Simulation summary

With r2SCAN+rVV10, we obtain for an unsupported (112) nanosheet comprising 8 cationic layers of t-HfO2 (P42/nmc) (indices w.r.t. 3.6×3.6×5.2 Å cell, 1×2 in-plane repeat, clean) (remark: not checked against measurements; it may have no barrier to the lower form; only metastable) a mean Bader charge of the cations in cation layer 1, counted inward from the surface and averaged over the two faces of 2.58 e, a mean Bader charge of the cations in cation layer 2, counted inward from the surface and averaged over the two faces of 2.63 e, a mean Bader charge of the cations in cation layer 3, counted inward from the surface and averaged over the two faces of 2.68 e and a mean Bader charge of the cations in cation layer 4, counted inward from the surface and averaged over the two faces of 2.67 e.

Calculations on an unsupported (101) nanosheet comprising 5 cationic layers of t-Hf0.5Zr0.5O2 (P42/nmc) (indexed with a = 3.6 Å, b = 3.6 Å, c = 5.2 Å, Hf and Zr on alternating planes, each surface with 4 NH in place of O per 45 Å²) with r2SCAN+rVV10 (remark: not checked against measurements; sensitive to the arrangement of H) yield an average cation Bader charge in cation layer 1 (counted from the surface with the higher vacuum level) of 2.59 e, an average cation Bader charge in cation layer 2 (counted from the surface with the higher vacuum level) of 2.69 e, an average cation Bader charge in cation layer 3 (counted from the surface with the higher vacuum level) of 2.68 e, an average cation Bader charge in cation layer 4 (counted from the surface with the higher vacuum level) of 2.63 e and an average cation Bader charge in cation layer 5 (counted from the surface with the higher vacuum level) of 2.55 e.

With r2SCAN+rVV10, we obtain for an unsupported 8-cation-layer (101) slab cleaved from ferroelectric o-ZrO2 (Pca21) (bulk polarization along c, 1×2 supercell, OH⁻ on the positive termination and H⁺ on the negative one, each at a coverage of 1 per 74 Å² cell) (remark: not checked against measurements) a mean Bader charge of the cations in cation layer 1 from the face the polarization points toward of 2.60 e, a mean Bader charge of the cations in cation layer 2 from the face the polarization points toward of 2.66 e, a mean Bader charge of the cations in cation layer 3 from the face the polarization points toward of 2.68 e, a mean Bader charge of the cations in cation layer 4 from the face the polarization points toward of 2.68 e, a mean Bader charge of the cations in cation layer 5 from the face the polarization points toward of 2.68 e and a mean Bader charge of the cations in cation layer 6 from the face the polarization points toward of 2.69 e.

With r2SCAN+rVV10, we obtain for an unsupported (11-20) nanosheet of 5 cation layers taken from the wurtzite polymorph of AlN (P6_3mc) (no adsorbates) (remark: not checked against measurements) a mean Bader charge of the cations in cation layer 1, counted inward from the surface and averaged over the two faces of 2.35 e, a mean Bader charge of the cations in cation layer 2, counted inward from the surface and averaged over the two faces of 2.42 e and a mean Bader charge of the cations in cation layer 3, counted inward from the surface and averaged over the two faces of 2.41 e.

Calculations on a free-standing (100) film of 6 cation layers cut from α-PbO2-type (Pbcn) SnO2 (indexed on a 4.7 × 5.7 × 5.2 Å cell, with 2 HF taken up on each face per 30 Å² cell) with r2SCAN+rVV10 (remark: not checked against measurements) yield a mean Bader charge of the cations in cation layer 1, counted inward from the surface and averaged over the two faces of 2.64 e, a mean Bader charge of the cations in cation layer 2, counted inward from the surface and averaged over the two faces of 2.60 e and a mean Bader charge of the cations in cation layer 3, counted inward from the surface and averaged over the two faces of 2.59 e.